Simulation summary

- Sb3Se4 (R-3m), face: (0 0 1): RPBE (remark: on (0001)) RPBE potential of zero charge U_PZC -0.37 V, areal double-layer capacitance C_dl from DFT-RPBE 12.5 μF/cm²